Computed values

Al5PSb4 [R3m] by DFT-PBEsol (remark: doubtful: the gap is so narrow that the bands may be inverted) => hole effective mass m_h* harmonically averaged over directions 0.192 m0